Computed values

MoSi₂ (molybdenum disilicide) (I4/mmm, No. 139), Si_Mo-V_Mo pair by r²SCAN (remark: not checked against measurements; a lower path may exist) → activation volume of migration along the c axis 13.0 Å³, effective attempt frequency from the Vineyard formula, c direction 220 THz, magnitude of the imaginary frequency at the saddle point along c 4.8 THz